Simulation summary

According to r²SCAN, the Cu2IrWRe2S8 (001) surface [I-42m] (remark: may be polar) has a surface energy of 0.86 J/m2.
According to r²SCAN, the (114) surface of Mn3Al5 [I4/mmm] has a surface energy of 1.32 J/m2.
At the r2SCAN+rVV10 level, the Ge6AsTe6Br3 (10-10) surface [R3m] shows a surface energy of 0.26 J/m2.
According to r²SCAN, the orthorhombic BeSiN2 (110) surface (remark: may be polar) has a surface energy of 2.73 J/m2.
According to r²SCAN, the CoTe2 (0001) surface [P-3m1] (spin-paired calculation) has a surface energy of 0.17 J/m2.
At the r²SCAN level, the (10-14) surface of InCr2W2O3F9 [R32] (remark: may be polar) shows a surface energy of 0.88 J/m2.
According to r²SCAN, the C15b Laves phase MgCu4Sn (210) surface has a surface energy of 1.45 J/m2.
According to r²SCAN, the AgNiO3 (11-20) surface [R-3] (remark: perhaps lowered by a distortion) has a surface energy of 0.88 J/m2.
At the r2SCAN+U level, a (101)-oriented surface of Mg2FeO2(BO3) [Pbam] shows a surface energy of 1.38 J/m2.
According to r²SCAN, the Co2CuGa4 (111) surface [P4/mmm] has a surface energy of 1.34 J/m2.
At the r2SCAN+rVV10 level, the (001) surface of NbVSe6 [Pm] shows a surface energy of 0.20 J/m2.
According to r²SCAN, the DyPtAu (130) surface [Cmcm] has a surface energy of 1.05 J/m2.